First-principles data

formula & symmetry & method & result \\
\hline
CsKScBiTe4 & P2/m & DFT-r2SCAN & cell volume per atom 37.1 Å³ per atom \\
Ti4VPd3 & P4/mmm & r2SCAN+SOC & formation energy -0.40 eV atom⁻¹ \\